First-principles data

Within RPBE + defect scattering theory, the F-vacancy pair (Fᵢ–Va_{Cu}) in monoclinic CuAl (space group C2/m) (vacancy on the 4i Cu site whose nearest neighbor is Al at 2.49 Å, cell with β = 125°) (remark: not checked against measurements) is found to have a Δρ0,avg/c in the dilute limit of 11.0 μΩ cm per at.%.
The O-vacancy pair (Oᵢ–Va_{Zr}) in hexagonal Zr₄Al₃ (space group P6/mmm) (vacancy on the 2e Zr site) was studied in r²SCAN + defect scattering theory (remark: not checked against measurements), where its Δρ0,avg/c in the dilute limit equals 44.1 μΩ cm per at.%, its specific residual resistivity along the a axis (dilute limit) equals 53.3 μΩ cm per at.% and its residual resistivity increase per at.% of defects along [001], dilute limit equals 25.6 μΩ cm per at.%.
O at a vacancy of Pt near Pt on Si's site in orthorhombic PtSi (space group Pnma) was studied in PBEsol + defect scattering theory (remark: not checked against measurements; the crystal distorts easily, so it may depend on the cell; may depend on the cell's size), where its Δρ0,avg/c in the dilute limit equals 53.4 μΩ cm per at.%, its specific residual resistivity along the a axis (dilute limit) equals 49.9 μΩ cm per at.%, its dρ_0,b/dc (c → 0) equals 49.1 μΩ cm per at.% and its residual resistivity increase per at.% of defects along [001], dilute limit equals 61.2 μΩ cm per at.%.
Within RPBE + defect scattering theory, the C-vacancy pair (Cᵢ–Va_{Zr}) in cubic Al₃Zr (space group Pm3̄m) (remark: not checked against measurements) is found to have a residual resistivity per atomic percent in the dilute limit of 18.3 μΩ cm per at.%.
Within LAK + defect scattering theory, O at a vacancy of Pd near Pd on Al's site in Pd2Al3 (space group P-3m1) (replacing one 1a Al atom) (remark: not checked against measurements; less reliable, as a host atom has left its site; probably only metastable against splitting into two defects) is found to have a Δρ0,avg/c in the dilute limit of 38.2 μΩ cm per at.%.
The O-vacancy pair (Oᵢ–Va_{Ta}) in tetragonal Al₃Ta (space group I4/mmm) (D022 structure) was studied in r²SCAN + defect scattering theory (remark: not checked against measurements; only the initial slope, as a whole at.% may add far less; spin-orbit coupling would change it), where its Δρ0,avg/c in the dilute limit equals 83.4 μΩ cm per at.%, its specific residual resistivity along the a axis (dilute limit) equals 94.6 μΩ cm per at.% and its residual resistivity increase per at.% of defects along [001], dilute limit equals 60.9 μΩ cm per at.%.
Within LAK + defect scattering theory, the O-vacancy pair (Oᵢ–Va_{Ti}) in tetragonal Al₃Ti (space group I4/mmm) (D022 structure) (remark: not checked against measurements) is found to have a Δρ0,avg/c in the dilute limit of 39.2 μΩ cm per at.%.